Computed values

* CaCo₂O₄ (Pnma), temperature: 300: Boltzmann equation in PET-MAD, on a structure that the potential relaxed and DFT didn't direction-averaged lattice thermal conductivity at 300 K from the phonon BTE with a machine-learning interatomic potential 28.12 W/mK, κ_L along the highest-κ_L direction (BTE, MLIP, 300 K) 47.51 W/mK, phonon thermal conductivity κ_ph in the direction where it is lowest, from the Boltzmann equation with an ML potential at 300 K 17.03 W/mK, highest-to-lowest directional ratio of lattice thermal conductivity κ_l at 300 K obtained by solving the BTE with a machine learning potential (MLP) 2.79, mean phonon thermal conductivity κ_ph at 300 K for isotopically pure material (Boltzmann transport, machine-learned force field) 28.43 W/mK, MLIP-predicted mean relative line width of the phonon modes at 300 K from the Peierls-Boltzmann equation 0.60 %
* H₄I₅In₄P (P2): r2SCAN+rVV10 volume 28.1 Å^3/atom
* ZnHf2Zr3Ta2O16 (P1), temperature: 300, mass of: Zn, mass: 200.6: Boltzmann equation in r2SCAN, with Zn's mass set to 200.6 share of κ_lat due to interband phonon tunnelling at 300 K (r2SCAN, Boltzmann equation, mass substitution on one element) 23.97 %, r2SCAN BTE 4ph share of heat-carrying phonon scattering at T = 300 K with mass substitution on one element 7.0 %, Λ_50 at 300 K (phonon BTE, r2SCAN, mass of one element changed) 10.1 nm, κ_L along a at 300 K (BTE, r2SCAN, one element's mass modified) 2.34 W/mK, κ_l,b (300 K, BTE, r2SCAN, mass substitution on one element) 2.95 W/mK, phonon thermal conductivity in the c direction at 300 K from the BTE with r2SCAN force constants and one element assigned a different mass 3.20 W/mK
* TcOsGa2AlGe (C2), (100) surface: r2SCAN surface formation energy 1.86 J m⁻²
* C₃N₄Ti₈ (C2/m): r2SCAN computed VBM–CBM gap 0.00 eV
* F₆Na₃V (Ia-3): r2SCAN wavenumber of the strongest IR band 490 cm⁻¹, band strength A of the most intense infrared absorption 1023 km/mol per formula unit, total integrated infrared absorption intensity per unit volume 15.59 km/mol per Å³, fraction of the total IR intensity in the strongest line 50 %, maximum zone-center phonon frequency without the nonanalytic correction 527 cm⁻¹
* GaP, bands: hse06, direction: fastest, kelvin: 300, field: 100, length: 50: ensemble Monte Carlo (on r2SCAN's valleys corrected by HSE06) electron peak velocity v_peak 0.92 10⁷ cm/s, field E at which electron v_d reaches 90% of v_max 72 kV/cm, drop in electron drift velocity from its peak to its value at twice the peak field 13 %, v_drift (electrons, F = 100 kV/cm) 0.90 10⁷ cm/s, mean electron energy ⟨E⟩ (F = 100 kV/cm) 0.140 eV, average electron velocity over the first 50 nm at 100 kV/cm 0.94 10⁷ cm/s
* TcW (P4₂/mmc), (001) surface: r2SCAN surface formation energy 3.23 J m⁻²